PBEsol run on α-titanium (space group P63/mmc), diffusion of interstitial O, path: the lowest for long-range travel finished: migration barrier = 2.18 eV
RPBE run on Zr2Si (space group I4/mcm), Zr on Si's site paired with one Si vacancy (remark: the same calculation in r2SCAN missed its lab check on diffusion in compounds; a lower path may exist) finished: activation energy for migration within the ab plane = 4.94 eV, Q⊥c (formation plus migration), stoichiometric crystal at 300 °C = 9.94 eV
PBEsol run on bcc tantalum, diffusion of interstitial F, path: the lowest for long-range travel finished: migration barrier = 0.44 eV
r²SCAN run on diniobium nitride (space group P-31m), Co diffusion by exchange with a vacancy, substituting for Nb, as a complex with a vacant Nb site (remark: not checked against measurements; a lower path may be missing; activation energies built on it missed their lab check) finished: migration barrier within the (001) plane = 2.78 eV, upper-bound activation energy for migration in three dimensions = 3.07 eV, highest transition-state energy among the impurity hops, referenced to the ground-state impurity–vacancy complex = 1.56 eV
PBEsol run on diffusion of the Si self-interstitial along the (110) twin boundary in MnP-type NiSi (remark: not checked against measurements; the defect's lowest form includes an antisite, and might come apart) finished: E_m along [001] = 1.35 eV
PBEsol run on cobalt disilicide (space group Fm-3m), Co_i defect (remark: the same calculation in r2SCAN missed its lab check on diffusion in compounds) finished: migration barrier = 2.54 eV, diffusion activation energy Q, E_f + E_m, stoichiometric composition at 300 °C = 3.13 eV
r²SCAN run on zinc-blende ZnS (space group F-43m), diffusion of interstitial Cu, path: the lowest for long-range travel, charge +1 (remark: not checked against measurements) finished: migration barrier = 0.49 eV, migration volume (positive if pressure raises the barrier) = -1.8 Å³, strain derivative of the migration barrier for biaxial strain in the (001) plane (tensile positive), minimum over orientations = 6 meV/%, highest slope of migration energy vs. tensile biaxial strain in the (001) plane among hop orientations = 9 meV/%, smallest signed change in migration barrier per unit tensile strain over all orientations, uniaxial stress along [110] = -1 meV/%, largest (most positive) strain coefficient of the migration energy among orientations, under uniaxial tension along [110] = 10 meV/%
r²SCAN run on carbon (space group Fd-3m), diffusion of interstitial Au, path: the lowest for long-range travel, charge +1 finished: migration barrier = 5.17 eV
RPBE run on Cu3Al (space group Pmmn), Cu_i defect, with b the longer of the a and b axes (remark: the same calculation in r2SCAN missed its lab check on diffusion in compounds) finished: activation energy for migration along [100] = 0.06 eV, E_a for diffusion ∥ a, including the formation energy, stoichiometric material at 300 °C = 2.91 eV, migration energy along the b axis = 0.04 eV, activation energy Q for diffusion ∥ b, defect formation energy plus migration barrier, stoichiometric compound at 300 °C = 2.88 eV, migration barrier along c = 0.15 eV, activation energy for diffusion along c (formation + migration), stoichiometric crystal at 300 °C = 2.99 eV
r²SCAN run on rutile GeO2 (space group P42/mnm), B migration by the interstitial mechanism, path: the lowest for long-range travel along one line, charge +3 (remark: not checked against measurements) finished: migration barrier = 1.05 eV, migration volume (positive if pressure raises the barrier) = 1.9 Å³, dE_m/dε for in-plane biaxial strain, (001) plane (ε > 0 in tension) = -96 meV/%, smallest signed change in migration barrier per unit tensile strain over all orientations, uniaxial stress along [100] = -71 meV/%, largest (most positive) strain coefficient of the migration energy among orientations, under uniaxial tension along [100] = 20 meV/%
RPBE run on pentatitanium trisilicide (space group P63/mcm), V_Si defect (remark: the same calculation in r2SCAN missed its lab check on diffusion in compounds; a lower path may exist) finished: activation energy for migration within the ab plane = 3.86 eV, Q⊥c (formation plus migration), stoichiometric crystal at 300 °C = 5.84 eV
r²SCAN run on TiSi2 (space group Fddd), Ni migration by the vacancy mechanism, on Si's site, paired with a vacancy of Si, axes a < b < c (remark: not checked against measurements; activation energies built on it missed their lab check) finished: E_m along [1-10] = 0.86 eV, upper-bound activation energy for migration in three dimensions = 0.93 eV, highest transition-state energy among the impurity hops, referenced to the ground-state impurity–vacancy complex = 0.68 eV